* Si2C (space group C2221), (0 1 0) facet, 7.3 Å film: BLYP (remark: doubtful: the cells may differ in a second way, such as a distortion that only some of them made, so their differences needn't come from the stated change) electron work function 4.23 eV
* In2AlNSb2 (space group I-4m2), (100) surface, 4.1 Å film: DFT-PBE electron work function 4.15 eV
* Ga4TeSeS2 (space group P3m1), Bi substituting for Se, 1 in 4: PBE+D3(BJ) a-axis lattice constant 3.771 angstrom, lattice parameter c 16.07 angstrom, ⟨d⟩ from the doped site to its 3 NNs 2.739 angstrom, volume change per atom 1.175 %
* NbAs2 (space group C2/m), (1 0 0) facet, 16.4 Å film: DFT-PBE average nearest-neighbour interatomic distance 2.634 angstrom, slab thickness d between the centres of the outermost atoms 14.80 angstrom, shortest interatomic distance 2.505 angstrom
* SnSi5C6 (space group P3m1), In substituting for Sn, 1 in 4: DFT-PBEsol (remark: doubtful) substitution energy 0.66 eV
* Li3Ga2AlO6 (space group C2/m), (1 0 0) facet, 4.3 Å film: HSE06@PBE EA 2.26 eV
* Pb2MoWO8 (space group I-4): hybrid DFT (HSE06) calculated band gap E_g 3.82 eV
* BaZrPI (space group R3m), (11-20) facet, 6.1 Å film: DFT-PBEsol calculated band gap E_g 0.00 eV
* In5N2P3 (space group R3m), (11-20) facet, 3.9 Å film: DFT (r2SCAN) surface energy σ 0.49 J/m2
* GaAl2N3 (space group Cm), Pb substituting for Al (site 4 of 4), 1 in 12: SCAN (remark: doubtful: it includes the strain energy of another functional's geometry) substitution energy 7.06 eV
* β-Si3N4, (0001) facet, 7.3 Å film: PW91 (remark: doubtful: it includes the strain energy of another functional's geometry) surface energy σ 2.71 J/m2 [measured: Si3N4 (phase not stated): mean surface energy 1.8 J/m² (powder, clean, not oxidised)]
* Bi4Sb2Te6S3, 2D form: DFT-PBEsol ΔE_f -0.18 eV/atom
* Ga6AsN5 (space group P31m), Si_{Ga} (site 2 of 3), 1 in 18: DFT-PBE substitution energy 0.09 eV
* CdTiPAs (space group R3m), under +1% of biaxial strain in the (0001) plane (on the ordered crystal's own axes): DFT-PBEsol a-axis lattice constant 4.239 angstrom, lattice parameter c 18.69 angstrom
* SnBiSbTe4 (space group R3m), 2D form, 1 layer: DFT-PBE (remark: doubtful) EA 4.24 eV
* V6Bi3Sb (space group R3m): PET-MAD-S 1.6 (machine-learned potential) atomic volume 18.8 Å3/atom